With RPBE, we obtain for hexagonal SrSnS3 (P63mc, no. 186) (remark: doubtful: the gap is so narrow that the bands may be inverted) an electron effective mass of 0.74 m_e.
Calculations on trigonal Li2RhAlO4 (P-3m1, no. 164) with WC yield an electron effective mass of 0.89 m_e.
With PBE, we obtain for In4GaAl2P7 (R3m) (-2% uniaxial strain along [0001]) an electron effective mass of 0.15 m_e.
With PBEsol, we obtain for cubic Cs2YAgCl6 (Fm-3m, no. 225) ((001)-plane biaxial strain: +1%) an electron effective mass of 0.37 m_e.
With PBEsol, we obtain for orthorhombic Ba3ZrTi2O9 (Cmm2, no. 35) (under an applied pressure of 5 GPa) an electron effective mass of 0.58 m_e.
With PBE, we obtain for hexagonal ordered Ge1.5Sn1.5N4 (P-6, no. 174) an electron effective mass of 0.15 m_e.
With r2SCAN, we obtain for tetragonal ordered AlP0.8As0.2 (I-4, no. 82) ((001)-plane biaxial strain: -1%) an electron effective mass of 0.32 m_e.
With PBEsol, we obtain for orthorhombic CuCoTiO4 (Imma, no. 74) (remark: doubtful) an electron effective mass of 1.36 m_e.
Calculations on PbSb2O6-type strontium metaantimonate with PBEsol yield an electron effective mass of 0.40 m_e.
Calculations on trigonal ordered Sn0.2Si0.8C (P3m1, no. 156) with rev-vdW-DF2 yield an electron effective mass of 0.39 m_e.
Calculations on monoclinic Pb3Ti2SnO9 (Cm, no. 8) (+1.5% shear deformation between [001] and [010]) with PBE yield an electron effective mass of 1.31 m_e.
With PBEsol, we obtain for rhombohedral ordered ScIn0.5Ga0.5O3 (R3, no. 146) an electron effective mass of 0.47 m_e.
Calculations on hexagonal Al2NP (P-6m2, no. 187) with TPSS yield an electron effective mass of 0.18 m_e.
Calculations on trigonal ordered Hf0.6Zr0.4Se2 (P-3m1, no. 164) with r²SCAN+rVV10 yield an electron effective mass of 0.52 m_e.
With PBE, we obtain for trigonal B6PSb5 (P3m1, no. 156) an electron effective mass of 0.36 m_e.
Calculations on rhombohedral Zn2HfSnO6 (R3, no. 146) ((11-20)-plane biaxial strain: +0.8%) with PBE yield an electron effective mass of 0.28 m_e.